DFT results

With HSE06 on r2SCAN+rVV10 geometries, we obtain for an α-In2Se3-type monolayer of Ga2S2Se (S-Ga-S-Ga-Se from the bottom) (the polar form is the one with its fourfold metal below, uniform polarization reversal at fixed lattice) (remark: not checked against measurements; not at this method's own saddle) a ferroelectric switching barrier from the polar form of 65.30 meV per 5-atom cell.
Calculations on α-In2Se3-type monolayer Ga2Se2Te (Se-Ga-Se-Ga-Te, bottom to top) (uniform polarization switching, lattice not relaxed along the path, polar form with fourfold metal below) with r2SCAN (remark: not checked against measurements; the polar form's well is very shallow, if it has one; the gap closes away from the polar form, so it's sensitive to the k-mesh) yield a ferroelectric switching barrier from the polar form of 32.71 meV per 5-atom cell and a reversed-to-polar switching barrier of 14.04 meV per 5-atom cell.